First-principles data

Formula & Symmetry & Theory & CBM effective mass [m₀] \\
\hline
K2Li2PbO4 & C2/m & r²SCAN & 0.48 \\